According to r2SCAN meta-GGA, Os replacing Rh at the peak of the γ-surface path for a 1/6[11-2] displacement on (111) in Rh [Fm-3m, cubic] has an osmium Bader net charge at the nearest site to the fault plane of 0.18 e, a nearest-neighbor distance of Os on the site nearest the fault plane of 2.617 Å, a Bader charge of Os far from the fault of 0.18 e, a shortest interatomic distance to Os at a site far from the fault of 2.668 Å and a V_rel (far from the fault) of 0.2 Å3.